DFT results

With r2SCAN, we obtain for Ni8La16O33 (I-4) a nearest neighbours (Ni–O) of 1.92 Å and a nearest neighbours (La–O) of 2.33 Å.
With r2SCAN, we obtain for NbCuO3 (C2/m) a nearest neighbours (Cu–O) of 1.79 Å and a nearest neighbours (Nb–O) of 1.79 Å.
Calculations on AgBSe2 (P21) with r2SCAN+rVV10 yield a nearest neighbours (B–Se) of 1.92 Å and a nearest neighbours (Ag–B) of 2.44 Å.
Calculations on HfSr2O4 (I41/acd) with r2SCAN yield a nearest neighbours (Hf–O) of 2.05 Å and a nearest neighbours (Sr–O) of 2.45 Å.
With r2SCAN+rVV10, we obtain for PbTlRbS2 (C2/m) a nearest neighbours (Pb–S) of 2.63 Å, a nearest neighbours (Tl–S) of 2.91 Å and a nearest neighbours (Rb–S) of 3.28 Å.
Calculations on RuSi4P4 (P1) with r2SCAN yield a nearest neighbours (Si–P) of 2.22 Å and a nearest neighbours (Ru–Si) of 2.34 Å.
Calculations on Sc2GeS (R-3m) with r2SCAN yield a nearest neighbours (Sc–Ge) of 2.69 Å and a nearest neighbours (Sc–S) of 2.69 Å.
With r2SCAN+U, we obtain for U2CsO6 (Imma) a nearest neighbours (U–O) of 2.06 Å and a nearest neighbours (Cs–O) of 3.41 Å.
Calculations on RuScP (P-62m) with r2SCAN yield a nearest neighbours (Ru–P) of 2.41 Å and a nearest neighbours (Sc–P) of 2.68 Å.
Calculations on Sc4GeS2 (Cmcm) with r2SCAN yield a nearest neighbours (Sc–S) of 2.50 Å and a nearest neighbours (Sc–Ge) of 2.70 Å.
Calculations on cubic TiP2O7 (Pa-3) with r2SCAN yield a nearest neighbours (P–O) of 1.51 Å and a nearest neighbours (Ti–O) of 1.93 Å.
With r2SCAN+rVV10, we obtain for RhI2Cl (C2/m) a nearest neighbours (Rh–Cl) of 2.41 Å and a nearest neighbours (Rh–I) of 2.63 Å.